Computed values

Crystal & System & Theory & Remark & Result \\
\hline
amorphous In2O3 & O atom (bonded to 4 In; 2.78 Å from the defect) at an O vacancy (charge 0; the missing O was bonded to 3 In; nearest metals In at 1.8 Å, In at 2.0 Å, In at 2.6 Å, In at 3.5 Å and In at 3.8 Å) & r²SCAN & such values missed their lab check; a learned potential made the glass; the structure isn't a minimum in HSE06 & C_Q(¹⁷O) 2.17 MHz; η$_{Q}$ 0.09 \\
gaseous BMe(OiPr) & name: isopropoxo(methyl)boron & G0W0@ωB97X-D3(BJ)//ωB97X-D3(BJ) & not checked against measurements & IE of occupied level 13, numbered from the top with degenerate levels merged 15.9 eV; IE of occupied level 14, numbered from the top with degenerate levels merged 18.0 eV; IE of occupied level 15, numbered from the top with degenerate levels merged 20.1 eV; IE of occupied level 16, numbered from the top with degenerate levels merged 22.7 eV; IE of occupied level 17, numbered from the top with degenerate levels merged 25.2 eV; IE of occupied level 18, numbered from the top with degenerate levels merged 31.8 eV \\